Calculated properties

| formula | case | functional | remark | result |
|---|---|---|---|---|
| a-InGaZnO (In:Ga:Zn = 5:1:6) | In atom (neighbours O at 2.04, 2.06, 2.06 and 2.06 Å; nearest metal Zn at 3.08 Å; 2.31 Å from the defect) at an O vacancy (charge +2; the missing O was bonded to 2 In and 2 Zn; nearest metals In at 2.2 Å, Zn at 2.2 Å, Zn at 2.2 Å, In at 2.3 Å and Zn at 3.6 Å) | LAK on r2SCAN geometries | such values missed their lab check, which had only other elements; a learned potential made the glass; includes a lasting rearrangement of the glass | indium-115 quadrupolar coupling C_Q 243 MHz; quadrupolar asymmetry 0.46 |
| a-InGaZnO (In:Ga:Zn = 3:1:1) | In atom (bonded to 5 O at 2.02 to 2.24 Å), pristine, quenched model 1 | r2SCAN with semicore states | such values missed their lab check, which had only other elements; a learned potential made the glass | indium-115 quadrupolar coupling C_Q -281 MHz |
| melt-quenched amorphous InGaZnO$_{4}$ (quench rate 3 K/ps) | In atom (bonded to 4 O; to 5 O without the defect; 3.79 Å from the defect) at an O vacancy (charge 0; the missing O was bonded to 1 In, 1 Ga and 2 Zn; nearest metals Ga at 1.6 Å, Zn at 1.9 Å, Zn at 2.5 Å, In at 2.5 Å and Ga at 3.5 Å) | HSE06 on r2SCAN geometries | such values missed their lab check, which had only other elements; a learned potential made the glass | indium-115 quadrupolar coupling C_Q 191 MHz |
| amorphous In$_{2}$O$_{3}$ | In atom (bonded to 5 O; 2.67 Å from the defect) at interstitial H (charge -1; as a hydroxyl; nearest metals In at 2.7 Å, In at 2.7 Å, In at 2.8 Å, In at 3.0 Å and In at 3.1 Å) | HSE06 on r2SCAN geometries | such values missed their lab check, which had only other elements; a learned potential made the glass; it may ionize in a larger cell; metals trap two of the electrons, and in HSE06 such forms are almost never as stable as charge +1 | indium-115 quadrupolar coupling C_Q 243 MHz |
| amorphous In-Zn oxide (In:Zn = 1:3) | In atom (bonded to 5 O at 2.08 to 2.33 Å), defect-free, quenched sample 3 | r2SCAN | such values missed their lab check, which had only other elements; a learned potential made the glass | indium-115 quadrupolar coupling C_Q -272 MHz; quadrupolar asymmetry 0.07 |
| a-InGaZnO (In:Ga:Zn = 2:1:1) | In atom (bonded to 5 O; 3.96 Å from the defect) at an O vacancy holding one H (charge +1; as H on metal; the missing O was bonded to 1 In, 1 Ga and 1 Zn; nearest metals Ga at 1.8 Å, In at 2.3 Å, Zn at 2.6 Å, Ga at 3.3 Å and Zn at 3.5 Å) | LAK on r2SCAN geometries | such values missed their lab check, which had only other elements; a learned potential made the glass | indium-115 quadrupolar coupling C_Q -345 MHz |
| amorphous In-Zn oxide (In:Zn = 1:1) | In atom (bonded to 6 O at 2.09 to 2.31 Å), defect-free, quenched sample 3 | r2SCAN with semicore states | such values missed their lab check, which had only other elements; a learned potential made the glass | indium-115 quadrupolar coupling C_Q 226 MHz |
| a-InGaZnO (In:Ga:Zn = 4:2:3) | In atom (bonded to 5 O; 3.80 Å from the defect) at an O vacancy (charge +2; the missing O was bonded to 1 In, 1 Ga and 2 Zn; nearest metals Zn at 2.1 Å, In at 2.5 Å, Ga at 2.6 Å, Zn at 2.7 Å and Zn at 3.5 Å) | HSE06 on r2SCAN geometries | such values missed their lab check, which had only other elements; a learned potential made the glass; includes a lasting rearrangement of the glass | indium-115 quadrupolar coupling C_Q -306 MHz |
| amorphous In-Ga-Zn oxide (In:Ga:Zn = 3:1:2) | In atom (bonded to 5 O; 3.98 Å from the defect) at interstitial H (charge +1; as a hydroxyl; nearest metals Ga at 2.7 Å, In at 2.8 Å, In at 2.8 Å, In at 2.8 Å and Zn at 2.9 Å) | r2SCAN | such values missed their lab check, which had only other elements; a learned potential made the glass; includes a lasting rearrangement of the glass | indium-115 quadrupolar coupling C_Q -181 MHz; quadrupolar asymmetry 0.39 |
| a-InGaZnO (In:Ga:Zn = 1:1:2) | In atom (with a share of the trapped electrons; neighbours O at 2.16, 2.18, 2.19 and 2.38 Å; nearest metal In at 2.86 Å; 2.07 Å from the defect) at an O vacancy holding one H (charge -1; as H on metal; the missing O was bonded to 1 In, 1 Ga and 2 Zn; nearest metals In at 1.7 Å, In at 2.1 Å, Zn at 2.2 Å, Ga at 2.7 Å and Zn at 3.2 Å) | LAK on r2SCAN geometries | such values missed their lab check, which had only other elements; a learned potential made the glass; metals trap two of the electrons, and in HSE06 such forms are almost never as stable as charge +1; includes a lasting rearrangement of the glass | indium-115 quadrupolar coupling C_Q -269 MHz; quadrupolar asymmetry 0.68 |
| a-InGaZnO (In:Ga:Zn = 2:1:2) | In atom (bonded to 5 O at 2.12 to 2.17 Å), pristine, quenched model 1 | r2SCAN with semicore states | such values missed their lab check, which had only other elements; a learned potential made the glass | indium-115 quadrupolar coupling C_Q 203 MHz |
| amorphous In-Ga oxide (In:Ga = 1:1) | In atom (bonded to 5 O and 1 H; to 6 O without the defect; 1.97 Å from the defect) at an O vacancy holding one H (charge +1; as H on metal; the missing O was bonded to 1 In and 2 Ga; nearest metals Ga at 1.8 Å, In at 2.0 Å, Ga at 2.7 Å, Ga at 3.0 Å and In at 3.2 Å) | HSE06 on r2SCAN geometries | such values missed their lab check, which had only other elements; a learned potential made the glass | indium-115 quadrupolar coupling C_Q 190 MHz |
| a-In-Ga-O (cation ratio In:Ga = 3:1) | In atom (bonded to 5 O; to 6 O without the defect; 3.83 Å from the defect) at interstitial H (charge -1; as H on metal; nearest metals In at 1.9 Å, In at 2.0 Å, Ga at 2.8 Å, Ga at 3.2 Å and In at 3.4 Å) | LAK on r2SCAN geometries | such values missed their lab check, which had only other elements; a learned potential made the glass; usually not the lowest form at this charge | indium-115 quadrupolar coupling C_Q 130 MHz |
| a-InGaZnO (In:Ga:Zn = 4:1:1) | In atom (with a share of the trapped electrons; neighbours O at 2.10, 2.11, 2.11, 2.15 and 2.53 Å; nearest metal In at 2.88 Å; 6.21 Å from the defect) at interstitial H (charge -1; as a hydroxyl; nearest metals Zn at 2.2 Å, In at 2.4 Å, In at 2.6 Å, Ga at 2.7 Å and Zn at 3.2 Å) | HSE06 on r2SCAN geometries | such values missed their lab check, which had only other elements; a learned potential made the glass; the structure isn't a minimum in HSE06; metals trap two of the electrons, and in HSE06 such forms are almost never as stable as charge +1; includes a lasting rearrangement of the glass | indium-115 quadrupolar coupling C_Q 230 MHz; quadrupolar asymmetry 0.39 |
| a-In-Ga-O (cation ratio In:Ga = 1:2) | In atom (bonded to 5 O; 2.58 Å from the defect) at interstitial H (charge +1; as a hydroxyl; nearest metals Ga at 2.5 Å, In at 2.6 Å, In at 2.6 Å, In at 2.9 Å and In at 2.9 Å) | r2SCAN | such values missed their lab check, which had only other elements; a learned potential made the glass; includes a lasting rearrangement of the glass | indium-115 quadrupolar coupling C_Q -336 MHz; quadrupolar asymmetry 0.42 |
| amorphous In-Ga-Zn oxide (In:Ga:Zn = 5:1:3) | In atom (bonded to 6 O at 2.15 to 2.26 Å), defect-free, quenched sample 1 | LAK on r2SCAN geometries | such values missed their lab check, which had only other elements; a learned potential made the glass | indium-115 quadrupolar coupling C_Q -97 MHz |
| a-In-Zn-O (cation ratio In:Zn = 2:1) | In atom (bonded to 6 O at 2.07 to 2.27 Å), pristine, quenched model 1 | HSE06 on r2SCAN geometries | such values missed their lab check, which had only other elements; a learned potential made the glass | indium-115 quadrupolar coupling C_Q -127 MHz |
| a-In-Zn-O (cation ratio In:Zn = 5:1) | In atom (bonded to 6 O; 2.49 Å from the defect) at interstitial H (charge -1; as a hydroxyl; nearest metals Zn at 2.1 Å, In at 2.5 Å, In at 2.5 Å, In at 2.6 Å and In at 3.2 Å) | r2SCAN | such values missed their lab check, which had only other elements; a learned potential made the glass; it may ionize in a larger cell; metals trap two of the electrons, and in HSE06 such forms are almost never as stable as charge +1 | indium-115 quadrupolar coupling C_Q 120 MHz; quadrupolar asymmetry 0.21 |
| a-InGaZnO (In:Ga:Zn = 2:1:3) | In atom (bonded to 6 O at 2.12 to 2.30 Å), pristine, quenched model 1 | LAK on r2SCAN geometries | such values missed their lab check, which had only other elements; a learned potential made the glass | indium-115 quadrupolar coupling C_Q 117 MHz |
| a-InGaZnO (In:Ga:Zn = 10:1:1) | In atom (bonded to 6 O; 3.39 Å from the defect) at interstitial H (charge +1; as a hydroxyl; nearest metals In at 2.5 Å, In at 2.7 Å, Ga at 2.7 Å, In at 2.8 Å and In at 2.9 Å) | HSE06 on r2SCAN geometries | such values missed their lab check, which had only other elements; a learned potential made the glass; includes a lasting rearrangement of the glass | indium-115 quadrupolar coupling C_Q -131 MHz |
| a-InGaZnO (In:Ga:Zn = 2:2:1) | In atom (bonded to 6 O at 2.12 to 2.34 Å) (the lower in coupling of 2 such), pristine, quenched model 7 | r2SCAN | such values missed their lab check, which had only other elements; a learned potential made the glass | indium-115 quadrupolar coupling C_Q 123 MHz; quadrupolar asymmetry 0.57 |